DFT results

LaBr3(10-10) (P6_3/m) on BaTiO3(210) (P4mm) was studied in r²SCAN+rVV10 with HSE06 band edges, where its VBO (LaBr3 − BaTiO3) equals 0.773 eV and its CBO (LaBr3 − BaTiO3) equals 1.89 eV.

Within r²SCAN+rVV10 with HSE06 band edges, WO3(001) (P4/nmm) on HfO2(001) (P4_2/nmc) is found to have a VBO (WO3 − HfO2) of -1.25 eV and a CBO (WO3 − HfO2) of -5.89 eV.

Within r²SCAN+rVV10 with HSE06 band edges, GaAs(111)B (F-43m) on Ag2BaSnS4(010) (I222) is found to have a VBO (GaAs − Ag2BaSnS4) of 0.178 eV and a CBO (GaAs − Ag2BaSnS4) of 0.163 eV.

GeSe(100) (Pnma) on Si2N2O(110) (Cmc2_1) was studied in r²SCAN+rVV10 with HSE06 band edges, where its VBO (GeSe − Si2N2O) equals 2.24 eV and its CBO (GeSe − Si2N2O) equals -3.08 eV.

Ca4Sb2O(001) (I4/mmm) on GaN(110) (F-43m) was studied in r²SCAN+rVV10 with HSE06 band edges, where its VBO (Ca4Sb2O − GaN) equals 1.91 eV and its CBO (Ca4Sb2O − GaN) equals 0.268 eV.

Within r²SCAN+rVV10 with HSE06 band edges, ThO2(111) (Fm-3m) on AlP(111)A (F-43m), lattice match 2 is found to have a VBO (ThO2 − AlP) of -3.15 eV and a CBO (ThO2 − AlP) of 0.612 eV.

Ag3PS4(010) (Pmn2_1) on Cs2HgO2(101) (I4/mmm) was studied in r²SCAN+rVV10 with HSE06 band edges, where its VBO (Ag3PS4 − Cs2HgO2) equals -1.54 eV and its CBO (Ag3PS4 − Cs2HgO2) equals -2.65 eV.

R-3m LiCoO2(0001) on P63/mmc MoSe2(0001) was studied in r²SCAN+rVV10 with HSE06 band edges, where its VBO (LiCoO2 − MoSe2) equals -0.583 eV and its CBO (LiCoO2 − MoSe2) equals 2.27 eV.

Within r²SCAN+rVV10 with HSE06 band edges, LiBr(110) (Fm-3m) on BaSnO3(100) (Pm-3m), lattice match 2 is found to have a VBO (LiBr − BaSnO3) of 0.713 eV and a CBO (LiBr − BaSnO3) of 4.26 eV.

P-3m1 Nd2O2S(0001) on R-3c Al2O3(0001) was studied in r²SCAN+rVV10 with HSE06 band edges (remark: 4f levels left out), where its VBO (Nd2O2S − Al2O3) equals 1.49 eV and its CBO (Nd2O2S − Al2O3) equals -2.81 eV.

Pnma SrY2O4(100) on P-3m1 Li2CeN2(0001) was studied in r²SCAN+rVV10 with HSE06 band edges, where its VBO (SrY2O4 − Li2CeN2) equals -2.38 eV and its CBO (SrY2O4 − Li2CeN2) equals 0.239 eV.

Sb2S3(101) (Pnma) on BaTiO3(100) (P4mm) was studied in r²SCAN+rVV10 with HSE06 band edges, where its VBO (Sb2S3 − BaTiO3) equals 2.21 eV and its CBO (Sb2S3 − BaTiO3) equals 0.711 eV.